Crystal  System  Theory  Remark  Result
Zn-Mo co-doped wurtzite GaN with 6.25% Zn and 2.08% Mo on the cation sites  zero stress, one Ga44Zn3MoN48 special quasirandom structure (SQS)  r2SCAN+rVV10  -  average volume per cation 22.82 Å³; ratio of lattice constants c/a 1.626; internal parameter u averaged over the cell 0.3776
wurtzite GaN containing 16.7 at.% lanthanum relative to total cations  (0001) film, +3% biaxial strain, one Ga40La8N48 SQS  r2SCAN+rVV10  -  average volume per cation 26.33 Å³; ratio of lattice constants c/a 1.530; internal parameter u averaged over the cell 0.3890; mean in-plane stress (tensile positive) 8.6 GPa
polar orthorhombic (space group No. 29) ZrO2 with Ce on 6.25% of cation sites, the dopants arranged to fill adjacent cation planes normal to c in turn  Zr30Ce2O64 cell at zero stress, coherent polarization reversal via the tetragonal structure  r2SCAN+rVV10  -  volume per cation site (TS) 34.41 Å³; calculated bandgap energy (at the transition state) 2.5 eV
wurtzite Al0.75Sc0.25N with substitutional Zn on 18.8% of cations, charge-compensated by N vacancies on 6.25% of the N sublattice  zero stress, one Al27Sc12Zn9N45 special quasirandom structure (SQS)  r2SCAN+rVV10  -  average volume per cation 23.42 Å³; ratio of lattice constants c/a 1.546; internal parameter u averaged over the cell 0.4010
magnesium-doped ZrO2 in the polar Pca2_1 phase, Mg on 3.12% of cation sites with compensating V_O on 1.56% of O sites  film orientation (001), biaxial strain +1%, one Zr31MgO63 SQS, switching path: uniform, via Pbcm, oxygen through the cation planes  r2SCAN+rVV10  -  volume per cation site (TS) 33.48 Å³; calculated bandgap energy (at the transition state) 3.7 eV
wurtzite AlN with Sc on 37.5% of the cation sites  stress-free, one quasi-random Al30Sc18N48 cell, lowest unconstrained path found for polarization reversal in 48 formula units  r2SCAN+rVV10  -  volume per cation site (TS) 22.28 Å³; axial ratio c/a of the saddle-point configuration 1.284; calculated bandgap energy (at the transition state) 1.9 eV
polar orthorhombic (Pca21) HfO2 with Zr on 50% of the cation sites, with the dopants filling adjacent cation planes in turn, normal to the polar phase's a axis  stress-free, Hf16Zr16O64 cell  r2SCAN+rVV10  -  average volume per cation 33.49 Å³; mean anion polar displacement (fluorite reference) 0.289 Å
polar orthorhombic HfO2 whose cation sites are 6.25% Gd and 3.12% Ti, with 1.56% of the O sites vacant to compensate  zero stress, one Hf29Gd2TiO63 SQS supercell, coherent switching path through the t-phase  r2SCAN+rVV10  the tetragonal structure is distorted; 4f levels left out  volume per cation site (TS) 33.61 Å³; calculated bandgap energy (at the transition state) 3.9 eV
wurtzite AlN containing 8.33 at.% yttrium relative to total cations  zero stress, one Al44Y4N48 special quasirandom structure (SQS)  r2SCAN+rVV10  -  average volume per cation 21.79 Å³; ratio of lattice constants c/a 1.586; internal parameter u averaged over the cell 0.3845
wurtzite AlN with Sc on 50% of the cation sites  (0001) film at -3% biaxial strain, one quasi-random Al24Sc24N48 cell, lowest unconstrained path found for polarization reversal in 48 formula units  r2SCAN+rVV10  -  volume per cation site (TS) 24.06 Å³; axial ratio c/a of the saddle-point configuration 1.570; calculated bandgap energy (at the transition state) 3.1 eV
wurtzite Al0.75Sc0.25N containing 8.33 at.% lanthanum relative to total cations  (0001) thin film, -1% epitaxial strain, one Al32Sc12La4N48 SQS supercell, lowest unconstrained path found for ferroelectric switching of 48 f.u.  r2SCAN+rVV10  -  volume per cation site (TS) 23.95 Å³; axial ratio c/a of the saddle-point configuration 1.598; calculated bandgap energy (at the transition state) 3.0 eV
zinc blende Al0.67Sc0.33N co-doped with 2.08% Ca and 2.08% Hf on the cation sites  zero stress, one Al30Sc16HfCaN48 special quasirandom structure (SQS)  r2SCAN+rVV10  -  average volume per cation 23.71 Å³
Hf0.5Zr0.5O2 with the monoclinic P21/c crystal structure  film constrained in plane to the (111) net of the polar phase, biaxially strained by +1%, own lowest-energy orientation, alloy modeled by one Hf16Zr16O64 SQS  r2SCAN+rVV10  -  average volume per cation 33.09 Å³; mean in-plane stress (tensile positive) -5.3 GPa
Ce-doped Pca21 HfO2, 12.5% of cation sites, with (010)-layered dopants occupying adjacent cation planes in sequence  zero stress, Hf28Ce4O64 supercell, lowest-energy unconstrained polarization switching path found for 32 formula units  r2SCAN+rVV10  -  volume per cation site (TS) 34.04 Å³; calculated bandgap energy (at the transition state) 2.2 eV
Be-substituted Zn0.67Mg0.33O in the zinc blende structure, with a Be cation site fraction of 8.33%  zero stress, one Zn28Mg16Be4O48 special quasirandom structure (SQS)  r2SCAN+rVV10  -  average volume per cation 22.43 Å³
wurtzite Al0.67Sc0.33N containing 12.5 at.% lanthanum relative to total cations  σ = 0, Al26Sc16La6N48 SQS (one configuration), lowest path found for P reversal of 48 f.u., no constraint on the path  r2SCAN+rVV10  -  volume per cation site (TS) 25.74 Å³; axial ratio c/a of the saddle-point configuration 1.538; calculated bandgap energy (at the transition state) 2.7 eV
wurtzite AlN with 8.33% In on the cation sublattice, the In atoms filling neighboring basal planes in turn  zero stress, Al44In4N48 supercell, lowest-energy unconstrained polarization switching path found for 48 formula units  r2SCAN+rVV10  -  volume per cation site (TS) 21.93 Å³; axial ratio c/a of the saddle-point configuration 1.621; calculated bandgap energy (at the transition state) 3.5 eV
Sc,Nb co-doped antipolar orthorhombic Pbca Hf0.5Zr0.5O2 with 12.5% Sc and 12.5% Nb on the cation sites  zero stress, one Hf12Zr12Sc4Nb4O64 special quasirandom structure (SQS)  r2SCAN+rVV10  -  average volume per cation 32.76 Å³
wurtzite Al0.75Sc0.25N containing 12.5 at.% gadolinium relative to total cations  σ = 0, Al30Sc12Gd6N48 SQS (one configuration), lowest path found for P reversal of 48 f.u., no constraint on the path  r2SCAN+rVV10  4f levels left out  volume per cation site (TS) 24.54 Å³; axial ratio c/a of the saddle-point configuration 1.531; calculated bandgap energy (at the transition state) 3.1 eV
polar orthorhombic (Pca21) HfO2 with Pb on 3.12% of the cation sites and compensating vacancies on 1.56% of the O sites  stress-free, one quasi-random Hf31PbO63 cell, uniform polarization reversal with oxygen crossing the cation planes, through Pbcm  r2SCAN+rVV10  -  volume per cation site (TS) 32.47 Å³; calculated bandgap energy (at the transition state) 3.5 eV
antipolar orthorhombic (Pbca) Hf0.5Zr0.5O2 with uncompensated vacancies on 3.12% of the O sites  stress-free, one quasi-random Hf16Zr16O62 cell  r2SCAN+rVV10  -  average volume per cation 33.13 Å³
cadmium-doped ZrO2 in the polar Pca2_1 phase, Cd on 3.12% of cation sites with compensating V_O on 1.56% of O sites  zero stress, one Zr31CdO63 special quasirandom structure (SQS)  r2SCAN+rVV10  -  average volume per cation 34.02 Å³; mean anion polar displacement (fluorite reference) 0.280 Å
magnesium-doped HfO2 in the polar Pca2_1 phase, Mg on 3.12% of cation sites with compensating V_O on 1.56% of O sites  (111) film, 0% biaxial strain, one Hf31MgO63 SQS  r2SCAN+rVV10  -  average volume per cation 33.14 Å³; mean anion polar displacement (fluorite reference) 0.274 Å; mean in-plane stress (tensile positive) 0.4 GPa
Ti-doped polar orthorhombic ZrO2 (Pca2₁) with Ti on 6.25% of cation sites  ε = +1% (biaxial), (001) film, Zr30Ti2O64 SQS supercell, uniform P reversal, spacer and polar layers trading places  r2SCAN+rVV10  -  volume per cation site (TS) 34.46 Å³; calculated bandgap energy (at the transition state) 3.6 eV
tetragonal (P42/nmc) ZrO2 with uncompensated vacancies on 3.12% of the O sites  clamped to the polar phase's (001) plane at +2% biaxial strain, in its own lowest orientation, Zr32O62 cell  r2SCAN+rVV10  the atoms moved further after the cell was relaxed, which leaves some stress  average volume per cation 34.86 Å³; mean in-plane stress (tensile positive) 7.9 GPa
polar orthorhombic (Pca21) HfO2 with Cd on 6.25% of the cation sites and compensating vacancies on 3.12% of the O sites  stress-free, one quasi-random Hf30Cd2O62 cell, uniform polarization reversal with the polar and spacer layers swapping roles  r2SCAN+rVV10  -  volume per cation site (TS) 33.43 Å³; calculated bandgap energy (at the transition state) 3.8 eV
wurtzite GaN containing 4.17 at.% yttrium relative to total cations  zero stress, one Ga46Y2N48 special quasirandom structure (SQS)  r2SCAN+rVV10  -  average volume per cation 23.09 Å³; ratio of lattice constants c/a 1.623; internal parameter u averaged over the cell 0.3776
dysprosium-doped HfO2 in the polar Pca2_1 phase, Dy on 6.25% of cation sites with compensating V_O on 1.56% of O sites  zero stress, one Hf30Dy2O63 SQS supercell, coherent switching, oxygen moving across the cation planes, Pbcm pathway  r2SCAN+rVV10  4f levels left out  volume per cation site (TS) 32.79 Å³; calculated bandgap energy (at the transition state) 3.8 eV
Ca-Si co-doped wurtzite AlN with 8.33% Ca and 8.33% Si on the cation sites  -1% biaxially strained (0001) film, disorder represented by a single Al40Ca4Si4N48 SQS, concerted polarization flip through the flat-layered hexagonal structure  r2SCAN+rVV10  -  volume per cation site (TS) 19.07 Å³; axial ratio c/a of the saddle-point configuration 1.465; calculated bandgap energy (at the transition state) 3.6 eV
Lu,Ta co-doped antipolar orthorhombic Pbca Hf0.5Zr0.5O2 with 3.12% Lu and 3.12% Ta on the cation sites  zero stress, one Hf15Zr15LuTaO64 special quasirandom structure (SQS)  r2SCAN+rVV10  -  average volume per cation 33.27 Å³
wurtzite GaN with Ti on 18.8% of the cation sites and compensating vacancies on 6.25% of the cation sites  stress-free, one quasi-random Ga36Ti9N48 cell, uniform polarization reversal through the layered hexagonal structure  r2SCAN+rVV10  -  volume per cation site (TS) 21.95 Å³; axial ratio c/a of the saddle-point configuration 1.361; calculated bandgap energy (at the transition state) 2.0 eV
polar orthorhombic (Pca21) Hf0.5Zr0.5O2 with Sc on 6.25% of the cation sites and Ta on 6.25% of the cation sites  stress-free, one quasi-random Hf14Zr14Sc2Ta2O64 cell, uniform polarization reversal with the polar and spacer layers swapping roles  r2SCAN+rVV10  another path to the same state is lower  volume per cation site (TS) 35.41 Å³; calculated bandgap energy (at the transition state) 4.6 eV